YB$_{2}$C (Pbam), (010)-oriented surface, 13.6 Å thin film | hybrid DFT (HSE06) | computed band gap: 0.00 eV
ZrPt7Ge2 (I4/mmm) | r²SCAN+D3(BJ) | formation energy: -0.73 eV per atom
SrAl (R$\bar{3}$m), (11$\bar{2}$0)-oriented surface, 11.2 Å thin film | PET-OMAD-S (machine-learned potential) | surface energy: 0.67 J/m²
HgZnSe2 (Cm) | HISS | electron effective mass: 0.09 electron masses
CoPdSb$_{2}$ (P$\bar{3}$m1) | optB86b-vdW | computed band gap: 0.00 eV
chalcopyrite cadmium tin phosphide, Cd-site Mg (MgCd), 1 of 8 replaced | DFT (PBEsol) | computed widest gap near the Fermi level: 0.467 eV | computed gap between filled and empty levels: 0.467 eV; vs experimental value: undoped CdSnP2 (chalcopyrite, I-42d): band gap = 1.17 eV
chalcopyrite magnesium silicon arsenide, Si-site Cu (CuSi), 1 of 10 replaced | DFT (r2SCAN) | substitution energy: 2.53 eV
ordered Hf$_{0.8}$Zr$_{0.2}$Co (P4/mmm), (110)-oriented surface, 8.8 Å thin film | hybrid DFT (HSE06) (remark: doubtful) | density of states within about 0.2 eV of the Fermi level: 0.480 states/eV per atom | largest spin moment on one atom: 1.611 μB
Ca$_{3}$ZnN (Pm$\bar{3}$m), N-site As (AsN), 1 of 8 replaced | DFT (r2SCAN) (remark: doubtful) | substitution energy: 0.91 eV
ordered Zr$_{2}$Ga$_{0.5}$Al$_{0.5}$ (P4/mcc) | WC | density of states within about 0.4 eV of the Fermi level: 1.188 states/eV per atom
Y$_{3}$Sc$_{5}$N$_{8}$ (C2/m), N-site As (AsN) (site 1 of 4), 1 of 16 replaced | DFT (r2SCAN) | lattice constant a: 21.80 Å | lattice constant b: 3.349 Å | lattice constant c: 5.810 Å | mean distance from the doped site to its 6 nearest neighbours: 2.523 Å | change in volume per atom: 4.664 %
MoSiGe (P3$_{2}$12) | DFT (r2SCAN) | median energy of the optical transitions: 2.662 eV | energy of mixing from MoSi2 and MoGe2 in the P6222 structure: 32.34 meV/atom
CaTlBr$_{3}$ (P2$_{1}$/m), ultrathin sheet, 1 ML | DFT (r2SCAN) | electron effective mass: 1.09 electron masses
Zr4Al (I4/m) | DFT (PBEsol) | formation energy: -0.19 eV per atom
Cs$_{2}$NiBr$_{5}$ (I4mm) | hybrid DFT (HSE06) (remark: doubtful: it includes the strain energy of another functional's geometry) | formation energy: -1.33 eV per atom
Nb2WReSe8 (Pmm2), Sb substituting for Se (site 3 of 4), 1 in 16 | DFT (PBEsol) (remark: doubtful: it includes the strain energy of another functional's geometry) | substitution energy: 0.88 eV